When a C atom (in CHO2; bonded to H and 2 O) of reacted HCOOH (split into CHO2 (on In) and H (on O)) on fluorinated bixbyite In2O3(111) with a bridging fluorine density of 3.4 × 10¹⁴ cm⁻² (θ = 0.56 nm⁻²) is calculated with HSE06 ΔSCF on r2SCAN+rVV10 geometries (remark: not checked against measurements; other products may be lower; less sure, as electrons probably drifted into a level that the hole pulls down), the C 1s core-level shift relative to C bonded to H and 2 O in gas-phase HCOOH is -1.35 eV.
We ran r2SCAN+rVV10 on a C atom (bonded to 3 H and C) of intact adsorbed Pt(MeCp)Me3 on distorted, bare (100) slab of cubic TaN (θ = 0.65 nm⁻²) (remark: the thin slab distorts; the surface is metastable, as it has a lower form; partly dissociated, with a bond stretched by over 18%) and found that its C–H bond length is 1.09 Å, its C-C bond distance is 1.49 Å and its height relative to the topmost heavy atom of the surface before adsorption is 3.8 Å.
We ran optB88-vdW//rev-vdW-DF2 on chd adsorbed on Mo(110) precovered with 2.3 (EtCp) per nm² (1.75 nm² cell, chd: 1,3-cyclohexadiene) (remark: the same calculation in rev-vdW-DF2 missed its lab check on clean surfaces; the clean surface's cell may differ in width) and found that its E_ads − E_ads(clean surface), positive if weaker is 1.51 eV.
We ran optB88-vdW on rev-vdW-DF2 geometries on an ordered monolayer of the phosphonic acid C11H25O3P (R-PO(OH)2 → RPO3H* + H*, R = undecyl, H* on a surface anion) on bare rutile SnO2(110) (3.11 molecules/nm², 2 per cell) (remark: not checked against measurements; sensitive to the slab's thickness; a proton has passed between the heads, so the equation gives their average form) and found that its grafting energy per molecule from the vapour onto the ungrafted surface (favourable when negative) is -4.57 eV.
When Sn-doped SrHfO3 perovskite (6 Sn replacing Hf per 8 f.u.) (one SQS supercell relaxed to zero stress, P-1 symmetry) is calculated with r2SCAN+rVV10 (remark: not checked against measurements), the ECN of Sn is 6, the max. Sn displacement from ideal site is 0.00 Å, the average Hf–ligand bond length is 2.067 Å, the d_min of Hf bonds is 2.062 Å, the ECN of Hf is 6 and the max. Hf displacement from ideal site is 0.00 Å.
When the etch step (*Si)(*SiH)Si(OH)2 + H2O(g) + NH3(g) → (*SiH)Si(OH)3 + *SiH + NH3(g) (H2O breaking the Si-Si back bond, with NH3 as the proton's relay; once the site has reacted with 1 H2O) on Si(110), with one H on each top Si atom (1.25 nm² cell) is calculated with rev-vdW-DF2//r2SCAN+rVV10 (remark: r2SCAN+rVV10 missed its lab check on barriers; the saddle covers only part of the step), the activation barrier relative to the adsorbed reactants is 0.54 eV, the ΔE_TS vs. isolated reactants is -0.47 eV and the transition-state energy relative to the adsorbed products is 1.09 eV.
When C on O's site in monoclinic ZrO2 (P21/c) (on the O site with 3 Zr neighbours at a mean 2.09 Å, net spin 0 μB at charge +4 and 1 μB at charge +3) is calculated with HSE06 (remark: it has rearranged away from the named sites; such energies were too low in their lab check), the vertical transition energy for radiative electron capture, initial charge state +4 is 1.46 eV and the Franck-Condon photoionization energy for electron release from charge +3 is 3.96 eV.
When platinum diffusion via vacancies in Os (P63/mmc, hexagonal) (on the Os sublattice, in a pair with one Os vacancy) is calculated with RPBE on r2SCAN geometries (remark: not checked against measurements), the migration barrier within the (001) plane is 3.02 eV, the upper limit on the migration energy for diffusion in all three dimensions is 3.22 eV, the energy of the highest solute–vacancy exchange transition state above the lowest-energy solute–vacancy pair is 2.34 eV and the solute–vacancy binding energy (positive = attractive) is 0.40 eV.
We ran PBEsol on the band of the bend of CH bonded to two C and Hf (mixed with the C-C stretch of CH bonded to two C and Hf; the 3rd highest in wavenumber of 6 such; 4 modes per cell) at the reacting site after the step O-H* + HfCp2Cl2 → O-Hf(C5H5)2Cl* + HCl on hydroxylated monoclinic HfO2(-111), with 2.3 terminal OH and 2.3 bridging OH per nm² (1.3 nm² cell) (remark: not checked against measurements; the product may have lower forms) and found that its infrared intensity per cell for polarization perpendicular to the surface is 2.3 km/mol.
We ran r2SCAN+rVV10 + harmonic transition-state theory on rescaled r2SCAN geometries and vibrations on H_i migration in HfB2 (P6/mmm, hexagonal) (tunneling neglected, along the fastest diffusion direction, which lies in the (001) plane) (remark: not checked against measurements) and found that its log10 diffusivity (m²/s, T = 100 °C) is -14.6, its log10 diffusivity (m²/s, T = 400 °C) is -11.1, its log10 diffusivity (m²/s, T = 800 °C) is -9.5, its diffusion E_a (local Arrhenius slope, 400 °C) is 0.57 eV and its common logarithm of the diffusion frequency factor D₀ in m²/s at 400 °C is -6.8.
When the PtSSe-on-ZrS2 bilayer, with the PtSSe layer ordered S-Pt-Se upward, going from AbC AbC to AbC BcA stacking by sliding (site order bottom to top, uppercase = anion, coherently strained layers) is calculated with optB86b-vdW (remark: not checked against measurements; sensitive to the choice of valence shells), the interlayer binding energy in AbC AbC stacking is 23.77 meV/Å², the interlayer sliding barrier out of the AbC AbC stacking is 39.84 meV per unit cell, the sliding barrier normalized by interface area, out of AbC AbC stacking is 3.473 meV/Å², the E_b for sliding from AbC BcA stacking is 5.47 meV per unit cell and the ideal interlayer shear strength for sliding from AbC AbC stacking is 699 MPa.
We ran LAK on r2SCAN geometries on an O atom (bonded to 3 In and 1 Ga at 1.85 to 2.26 Å) in amorphous In-Ga oxide (In:Ga = 3:1) (defect-free, quenched sample 8) (remark: such values missed their lab check; a learned potential made the glass) and found that its oxygen-17 quadrupolar coupling C_Q is -2.87 MHz.
We ran ωB97M-V/SMD//B3LYP-D4 on the aqueous cleavage of the Ta-O bond of TaO(OH)2-OTaO(OH)2 (a cluster model of Ta2O5) by acid hydrolysis with H3O⁺ (2 further explicit waters, etchant at 1 mol/L, hydrolysis) (remark: this method missed its lab check; rough, as its top isn't a saddle; the metal has fewer neighbors than in many solids, so may react far more easily than its film; the metal may hold too few waters; ωB97M-V's barriers on metals are below measured ones; forms with a further bridge, which can be much lower, were left out) and found that its gas-phase electronic energy component of the Gibbs free energy of activation at 25 °C is 127.4 kJ/mol, its contribution of implicit solvation to the free energy of activation at 25 °C is -69.6 kJ/mol, its ΔZPVE term in ΔG‡ (25 °C) is -1.3 kJ/mol, its ΔH‡_thermal (25 °C, excl. ZPE) is -1.0 kJ/mol and its activation entropy term −TΔS‡ at 25 °C is 0.2 kJ/mol.
We ran LAK on r2SCAN geometries on an O atom (bonded to 2 In and 1 Ga; 3.02 Å from the defect) at an O vacancy holding one H (charge -1; as H on metal; the missing O was bonded to 2 In, 1 Ga and 1 Zn; nearest metals Zn at 1.9 Å, In at 2.3 Å, In at 2.3 Å, Ga at 2.5 Å and In at 3.4 Å) in amorphous mixed oxide of indium, gallium and zinc in the atomic proportions 1:2:1 (remark: such values missed their lab check; a learned potential made the glass; it may ionize in a larger cell; metals trap two of the electrons, and in HSE06 such forms are almost never as stable as charge +1) and found that its oxygen-17 quadrupolar coupling C_Q is 3.12 MHz.
We ran LAK on r2SCAN geometries on an O atom (bonded to 1 In and 2 Ga; 3.98 Å from the defect) at an O vacancy (charge 0; the missing O was bonded to 2 In and 2 Ga; nearest metals Ga at 1.6 Å, In at 2.0 Å, In at 2.2 Å, Ga at 2.2 Å and Zn at 3.5 Å) in amorphous mixed oxide of indium, gallium and zinc in the atomic proportions 2:3:1 (remark: such values missed their lab check; a learned potential made the glass) and found that its oxygen-17 quadrupolar coupling C_Q is 4.39 MHz.
When nitrogen substituting for oxygen near the interface of amorphous SiO2 on amorphous InGaZnO4 (1.3 Å from interface 1 in a-InGaZnO4, coordinated by 1 Ga and 2 In) is calculated with HSE06 (remark: one site in one model; a metastable level; the glass itself may hold the carrier; includes a wider rearrangement of the stack; not converged with the cell's size; this method missed its lab check), the E_t − E_v (+2/+1), a-SiO2 is 2.32 eV and the depth of the (+2/+1) defect level below the conduction band edge of amorphous SiO2 is 5.15 eV.
When interstitial hydrogen just below the ruthenium (10-11) surface (H areal density 1.5 nm⁻², energetically preferred site between 2.15 and 4.3 Å deep) is calculated with RPBE on rescaled rev-vdW-DF2 geometries (remark: the same calculation in rev-vdW-DF2 missed its lab check on pure metals), the energy difference ΔE with respect to H at the surface adsorption site is 0.90 eV.
We ran r2SCAN on a Zn atom (bonded to 4 O; 3.61 Å from the defect) at interstitial H (charge +1; as a hydroxyl; nearest metals Ga at 2.4 Å, Zn at 2.5 Å, Ga at 2.5 Å, Ga at 2.6 Å and Zn at 3.3 Å) in amorphous oxide of Ga and Zn in the atomic ratio 2:1 (remark: not checked against measurements; a learned potential made the glass; without the cell's charged background, about 0.2 eV higher per unit of positive charge; with the core hole its sign may differ) and found that its initial-state Zn 1s core-level binding energy shift relative to the Zn average in the defect-free film is 0.60 eV and its change in the atom's initial-state Zn 1s binding energy on introducing the defect is 0.14 eV.
When a-Ru54W36N10 (structure obtained by quenching the liquid) is calculated with r2SCAN on PBEsol geometries (remark: not fully relaxed; a learned potential made the glass), the density of states at the Fermi level is 0.72 states/(eV atom).
We ran r2SCAN+rVV10 on the reaction Si-O + H2S → Si-SH + H-O of one molecule with one Si-O bond in OSG (SiCOH) with one methyl group per three Si atoms (modeled as Si30C10O55H30) (cleavage of one 1.63 Å bond chosen for a low-lying product, between an attacked Si bonded to 3 O and 1 C and a leaving O bridging 2 Si at an angle of 151°) (remark: the glass is a bond-switching model) and found that its zero-point energy correction to the pre-reaction complex energy (relative to the free gas and the empty glass) is 0.08 eV, its ΔE_ZPE at the TS (vs. free gas + empty glass) is 0.01 eV and its zero-point energy correction to the reaction energy (relative to the free gas and the empty glass) is 0.13 eV.
We ran DD-PBE0 on HSE06 geometries on the F_O-H_i complex in zircon-type HfSiO4 (charge +1, spin 1/2, about C1 symmetry, nucleus: Si with 3 O at 1.60 to 1.61 Å and 1 F at 1.70 Å, 1.98 Å from the atom with the most spin) (remark: this charge is never the stable one) and found that its Voronoi spin population of the atom is 0.013 electrons.
We ran RPBE on r2SCAN geometries on the recoil ejection of SiCl from the surface of Si0.5Ge0.5(100)-(2×1) with one H on each dimer atom, then H replaced by Cl at 0.8 per nm² (SiCl recoiling as a unit along the outward normal, bound to the surface by 3 Si–Ge bonds, its Si initially 1.94 Å below the uppermost atom, 1.22 nm² supercell at 0 K) (remark: not checked against measurements) and found that its frozen-fragment dissociation energy for loss of neutral SiCl is 4.94 eV.
When the reaction Zn(C2H5)(acac)* → Zn(acac)* + C2H5* on Co(0001) (acac: acetylacetonate) is calculated with harmonic transition-state theory on r2SCAN+rVV10//rev-vdW-DF2 (remark: the same calculation in rev-vdW-DF2 missed its lab check on barriers), the log10 of the reverse rate coefficient in s⁻¹ per surface site at 300 °C, for unit coverages of the reacting species is 6.2 and the log10 γ at 300 °C, γ = reaction probability per gas-surface collision is 0.0.
When HfO2 (polar orthorhombic, No. 29) doped with Y and Ta on 6.25% and 6.25% of the cation sites respectively (film orientation (001), biaxial strain 0%, one Hf28Y2Ta2O64 SQS, switching path: uniform, polar ↔ spacer layer swap) is calculated with r2SCAN (remark: not checked against measurements), the ferroelectric switching energy barrier is 70.6 meV per formula unit, the energy of the switched state relative to the initial state, with the dopant sites unchanged is -2.0 meV per formula unit and the ferroelectric polarization P_s along c, half of the total reversal 2P_s is 51.4 μC/cm2.